Simulation summary

[r²SCAN on HSE06 geometries] alpha-Al2O3 (R-3c), Si on Al's site next to a vacancy of O, charge 0, spin 1/2, about C1 symmetry, nucleus: Al with 5 O at 1.85 to 2.00 Å, 3.48 Å from the atom with the most spin (remark: this charge is never the stable one): quadrupole coupling constant C_Q(²⁷Al) = -3.24 MHz, net spin within the atom's Voronoi cell = 0.167 electrons
[r²SCAN on HSE06 geometries] wurtzite AlN (P63mc), interstitial carbon, charge +1, spin 1/2, about Cs symmetry, nucleus: Al with 4 N at 1.86 to 1.90 Å, 4.46 Å from the atom with the most spin, mean of 2 alike (remark: the sign means little, as η is near 1): quadrupole coupling constant C_Q(²⁷Al) = -2.46 MHz